When a Si interstitial (Si_i) in NiSi (Pnma, orthorhombic) (one host Ni atom pushed out of its lattice position) is calculated with r2SCAN + dilute-defect thermodynamics (remark: not checked against measurements), the effective defect formation energy in the stoichiometric compound at low temperature is 3.05 eV.
We ran r2SCAN+rVV10//rev-vdW-DF2 on OH on Al-terminated Al3Ta(110) (remark: the same calculation in rev-vdW-DF2 missed its lab check) and found that its formation energy ΔE_f with respect to gaseous H2O and H2 is -1.54 eV.
When the etch step (*Si)(*SiH)2SiH + MeOH(g) → (*Si)(*SiH)2Si(OCH3) + H2(g) (MeOH replacing H) on H-terminated Si(110) (one H per surface Si atom) (periodic slab with a lateral area of 1.25 nm²) is calculated with HSE06-D3(BJ)//r2SCAN+rVV10 with a CCSD(T) cluster correction (remark: r2SCAN+rVV10 missed its lab check on barriers), the ΔE‡ relative to the adsorbed reactants is 1.76 eV, the saddle-point energy relative to the separated-reactant asymptote is 1.56 eV, the backward barrier from the surface-bound products is 2.28 eV and the overall E_a (max. rise from any state to a later one, incl. desorption) is 1.76 eV.
We ran HSE06 on the Sn–O complex (Sn_Si–O_i) in α-quartz SiO2 (P3_221, trigonal) (charge +1, spin 1/2, about C1 symmetry, nucleus: O with 1 O at 1.32 Å and 1 Sn at 2.20 Å, part of the defect and with the most spin) and found that its oxygen-17 hyperfine interaction tensor eigenvalue closest to zero is 51.2 MHz, its ¹⁷O HFC principal value A_ii (second largest in magnitude) is 55.1 MHz, its principal component of A(¹⁷O) with the largest absolute value is -250 MHz and its A_iso^core(¹⁷O) is 83.9 MHz.
When the fourth intermediate in the aqueous cleavage of the Si-N bond of Si(NHSiH3)2F-NHSiH3 (a cluster model of silicon nitride) by water (helped by H2SO4) (3 further explicit waters, etchant at 1 mol/L, its parts already together, associative path; at this point: adduct) is calculated with B3LYP-D4/C-PCM, the interatomic distance r(Si-N) for the bond to the departing group is 2.000 Å.
We ran ωB97M-V//ωB97X-D3(BJ) on the splitting of Ru(CO)4⁺ in vacuum into neutral Ru(CO)3 and the CO cation (remark: not checked against measurements) and found that its dissociation energy at 0 K is 8.69 eV.
We ran r2SCAN on the Si–vacancy complex (Si_Ga–V_O) in InGaZnO4 (P2/m, monoclinic) (net charge +1, row-wise ordering of Ga and Zn, O lattice site surrounded by 2 Ga (d = 1.88–2.15 Å) and 2 Zn (d = 1.97 Å)) (remark: such values missed their lab check, which had only other elements) and found that its initial-state Ga 2p core-level binding energy shift relative to the pristine crystal for an atom 2.3 Å from the defect center is 0.54 eV, its initial-state Zn 2p core-level binding energy shift relative to the pristine crystal for an atom 2.3 Å from the defect center is 1.24 eV, its initial-state Zn 2p core-level binding energy shift relative to the pristine crystal for an atom 2.4 Å from the defect center is 1.24 eV and its initial-state Ga 2p core-level binding-energy shift relative to the perfect crystal, averaged over 2 atoms 3.4 Å from the defect center is 0.58 eV.
When the reaction Mo(PhEt)2 → Mo(PhEt)* + PhEt* (Mo(PhEt)2 = bis(ethylbenzene)molybdenum) at a full inhibitor layer of trimethoxy(propyl)silane (bound by Si(nPr)(OMe)3 → SiC5H13O2* + CH3O*; 1.7 per nm²), less one molecule per cell, on bare TiN(100) surface (1.78 nm² supercell, gas pressure 10 Pa) is calculated with transition-state theory on r2SCAN+rVV10 (remark: not checked against measurements; a spectator ligand has slipped on or left its metal; an unconfirmed saddle; its electronic state is in doubt; with estimated vibrations), the log10(ν / s⁻¹) of the reaction out of the adsorbed state at 250 °C is 12.8 and the log10 of the forward rate constant from the adsorbed state (s⁻¹) at 250 °C is -6.1.
When a suspended 1.74 nm diameter [100]-oriented nanowire of CoAl (Pm-3m, cubic) (60 atoms per unit cell, composition Al30Co30) is calculated with RPBE on rescaled PBEsol geometries (remark: another spin state competes), the density of states at the Fermi level is 0.507 states/(eV atom).
When the reaction Mo(N(CH3)2)* + H* → Mo* + HN(CH3)2* on Mo(110) is calculated with harmonic transition-state theory on rev-vdW-DF2 (remark: this method missed its lab check on barriers; the saddle is only one stage's, and another may be higher; DFT didn't follow the whole path), the log10 of the forward rate constant in s⁻¹ at 200 °C, per site at unit coverages is 0.4, the log10 of the forward rate constant in s⁻¹ at 300 °C, per site at unit coverages is 2.8, the log10 of the forward rate constant in s⁻¹ at 400 °C, per site at unit coverages is 4.4 and the log₁₀(k_−1/s⁻¹), reverse step, per site with θ = 1 for each reacting adsorbate, T = 300 °C is 9.0.
We ran r2SCAN+rVV10 on a 5-layer stack of MoS2 in AbA BcB CaC AbA CaC stacking (sites lettered from the bottom, anions in capitals) (remark: not checked against measurements) and found that its difference in mean electrostatic potential at the atomic sites (layer 2 minus layer 1, counted from the bottom) is -46.9 mV, its charge transfer (CT) in electrons from lower layer 1 to upper layer 2 is 1.68 ×10¹² cm⁻², its difference in mean electrostatic potential at the atomic sites (layer 3 minus layer 2, counted from the bottom) is -56.1 mV, its charge transfer (CT) in electrons from lower layer 2 to upper layer 3 is 1.77 ×10¹² cm⁻², its difference in mean electrostatic potential at the atomic sites (layer 4 minus layer 3, counted from the bottom) is -55.5 mV and its charge transfer (CT) in electrons from lower layer 3 to upper layer 4 is 1.78 ×10¹² cm⁻².
We ran HSE06 on r2SCAN geometries on an In atom (bonded to 7 O at 2.08 to 2.60 Å) in In-Ga-Zn oxide (amorphous, 1:2:1 metal atomic ratio) (quenched structure 2, no defects) (remark: such values missed their lab check, which had only other elements; a learned potential made the glass) and found that its ¹¹⁵In C_Q is 183 MHz.
We ran r2SCAN-D4//ωB97X-D3(BJ) on the electron-attachment-induced fragmentation of vapor-phase WO2I2 into WO2I⁻ and neutral I (remark: not checked against measurements; includes a large, rough spin-orbit shift) and found that its thermochemical threshold E_th(0 K) is 0.90 eV.
When a short-circuited Pd(001)/PbTiO3(001)/Pd(001) capacitor with a tetragonal P4mm film (17 cation planes thick, ending in TiO2, fcc Pd strained to fit the film, abrupt single-domain model) is calculated with r2SCAN+rVV10 (remark: not checked against measurements; carriers spilled into the film in r2SCAN+rVV10, so barriers and fields reflect a pinned band edge, not the interface), the out-of-plane polarisation at the film centre normalised to the bulk value is 82 %.
When the reaction Ru(cymene)(chd)* → Ru(cymene)* + chd* on Ru(10-15) (chd: 1,3-cyclohexadiene, cymene: p-cymene) is calculated with rev-vdW-DF2, the Ru-C bond length in the transition state (breaking bond) is 3.18 Å, the rigid-slab imaginary frequency at the first-order saddle point, given as a positive number is 114 cm⁻¹, the net QTAIM charge on the adsorbate in the transition state is -0.58 e and the ZPE correction to the forward barrier is 0.01 eV.
When single Fe atom on freestanding pristine monolayer 1H-NbS2 (activated state for permeation through the membrane) is calculated with rev-vdW-DF2, the sheet deformation energy is 3.21 eV.